{"compound": "Al₂Co₆Rh₆NbTa", "space_group": "Imm2, No. 44", "method": "PBEsol", "cell volume per atom [A^3/atom]": 12.7}
{"compound": "RuSc₄Mg₃", "space_group": "P4/mmm, No. 123", "method": "PET-OMat-S (machine-learned potential)", "elastic tensor component C44 [GPa]": 45.60, "Poisson's ratio (Hill)": 0.270, "longitudinal wave velocity of the polycrystalline aggregate [km s⁻¹]": 5.435, "transverse acoustic velocity vT in polycrystalline form [km s⁻¹]": 3.049, "Debye characteristic temperature from elastic data [K]": 360.4}